First-principles data

Compound & Space group & Case & Theory & Remark & Result & expt. \\
\hline
rock salt hafnium nitride & - & neutral N vacancy, 32-atom supercell, N-rich conditions & PBE & - & formation energy 3.12 eV & - \\
MgInAl2Si2 & No. 31 & (100) facet, film thickness 7.9 Å & PBE & - & theoretical band gap 0.00 eV & - \\
NbWGeSi3 & No. 38 & neutral Ge-on-W antisite, vs. pure elements, 36 atoms/cell & PBEsol & - & formation energy 3.82 eV & - \\
SnSi2CGe2 & No. 44 & (100) facet, film thickness 3.8 Å & PBEsol & doubtful: it includes the strain energy of another functional's geometry & surface energy 0.93 J/m² & - \\
Ta2O5 & Cmmm & - & HSE06@PBE & - & theoretical band gap 3.94 eV & Ta2O5 (phase not stated): band gap 4.2 eV (300 K) \\
SnGe2 & No. 164 & (10-11) facet, H-capped slab of thickness 3.5 Å & AM05 & - & ionization energy 4.38 eV & - \\
magnesite (MgCO3) & R-3c & neutral Mg vacancy, 40-atom cell & LAK & - & theoretical widest gap near the Fermi level 5.745 eV; theoretical gap between filled and empty levels 0.000 eV & - \\
Rb2CdI4 & No. 139 & - & MS2 & - & formation energy -1.24 eV per atom & - \\